Simulation summary

At the rev-vdW-DF2 level, the reaction cyclo[CH(O)CH2CH2CHCHCH]* → chd* + O* on Ru(10-15) (chd: 1,3-cyclohexadiene) (remark: this method missed its lab check) shows a forward barrier E_a,fwd, referenced to the adsorbed reactant of 0.34 eV.
According to r²SCAN+rVV10//rev-vdW-DF2, the reaction cyclo[CCHCHCHCHCH]* → cyclo[CCCHCHCHCH]* + H* on Si-terminated hexagonal MoSi2(10-11) (remark: the same calculation in rev-vdW-DF2 missed its lab check) has a forward barrier E_a,fwd, referenced to the adsorbed reactant of 0.96 eV.
At the optB88-vdW//rev-vdW-DF2 level, the reaction CH3C(CH)C(CH2)CH2* → CH3C(C)C(CH2)CH2* + H* on Al-terminated RuAl(100) (remark: the same calculation in rev-vdW-DF2 missed its lab check) shows a forward barrier E_a,fwd, referenced to the adsorbed reactant of 1.58 eV.
At the RPBE//rev-vdW-DF2 level, cleavage of iodine from surface-bound AlCl3I, with AlCl3 and I both staying adsorbed, on θ-CuAl2(001) terminated by aluminum shows a forward barrier E_a,fwd, referenced to the adsorbed reactant of 0.01 eV.
At the optB88-vdW//rev-vdW-DF2 level, the reaction IrO(Cp)* → Ir(Cp)* + O* on Ir(111) (remark: the same calculation in rev-vdW-DF2 missed its lab check; the barrier may be far too high, as the path may not begin at the reactant's lowest pose) shows a forward barrier E_a,fwd, referenced to the adsorbed reactant of 0.51 eV.
At the RPBE//rev-vdW-DF2 level, the reaction Rh(cod)(Cp)* → Rh(cyclo[CH2CH2CHCHCH2CHCHCH])(Cp)* + H* on Rh(111) precovered with 5.7 NH per nm² (1.57 nm² cell, cod: 1,5-cyclooctadiene) (remark: the reactant is unbound in this method, so this means little) shows a forward barrier E_a,fwd, referenced to the adsorbed reactant of 1.91 eV.
At the r²SCAN+rVV10//rev-vdW-DF2 level, Mo(CH3C(CH2)(CH3)N)((CH3)3CN)* → Mo((CH3)3CN)* + CH3C(CH2)(CH3)N* on the Mo(111) surface (remark: the same calculation in rev-vdW-DF2 missed its lab check) shows a forward barrier E_a,fwd, referenced to the adsorbed reactant of 1.28 eV.
At the rev-vdW-DF2 level, Al(CH3)2* → Al(CH3)* + CH3* on Al/Ni-terminated NiAl(110) (remark: this method missed its lab check) shows a forward barrier E_a,fwd, referenced to the adsorbed reactant of 0.42 eV.